Simulation summary

compound & symmetry & functional & remark & result \\
\hline
tetragonal TbBi$_2$O$_4$Br & P4/mmm & HSE06 & 4f levels left out & computed electronic band gap 2.27 eV \\
monoclinic C$_{15}$H$_{19}$NO$_4$S & P2$_1$ & r2SCAN+rVV10 & - & zz component of the N electric-field-gradient tensor in its principal axis system -10.7 ×10²¹ V/m²; (V$_{xx}$ − V$_{yy}$)/V$_{zz}$ at the N site 0.08; magnitude of e²qQ/h at the N site 5.31 MHz; highest zero-field quadrupole resonance frequency of the N nuclei 4.08 MHz; zz component of the S electric-field-gradient tensor in its principal axis system -27.5 ×10²¹ V/m²; (V$_{xx}$ − V$_{yy}$)/V$_{zz}$ at the S site 0.56 \\